Simulation summary

Q: What does DFT (r2SCAN) give for Ti3MoAl2 [No. 123] (at 6 GPa)?
A: The cell volume per atom is 15 Å^3/atom.

Task: estimate the DFT (LDA) result for BaPdAgGa [No. 160].
Answer: cell volume per atom 23 Å^3/atom

Q: What does r²SCAN+rVV10 give for Ta4RuFe3 [No. 123]?
A: The cell volume per atom is 15 Å^3/atom.

Q: What does DFT (r2SCAN) give for Ti2RuRh5 [No. 139]?
A: The cell volume per atom is 14 Å^3/atom.

Task: estimate the DFT (r2SCAN) result for NbSi2O6 [No. 162] (-0.75% strain applied along the [0001] axis).
Answer: cell volume per atom 9 Å^3/atom

Q: What does hybrid DFT (HSE06) give for Pd2BiTe [P-6m2] (-2.4% uniaxial strain along [1-100])?
A: The cell volume per atom is 22 Å^3/atom.

Q: What does r²SCAN+rVV10 give for Hf4TaNbSe6Te6 [P1]?
A: The cell volume per atom is 27 Å^3/atom.

Q: What does DFT (PBEsol) give for Mg2Ge2P3As [C2]?
A: The cell volume per atom is 23 Å^3/atom.

Task: estimate the rVV10 result for CIN [R3m].
Answer: cell volume per atom 25 Å^3/atom

Q: What does DFT (r2SCAN) give for Y7In2Se3 [No. 12] (biaxially strained by +3% in the (001) plane)?
A: The cell volume per atom is 28 Å^3/atom.

Task: estimate the DFT (r2SCAN) result for TiGeO4 [I-4].
Answer: cell volume per atom 21 Å^3/atom

Task: estimate the HISS result for Cu6AuSn [No. 187].
Answer: cell volume per atom 14 Å^3/atom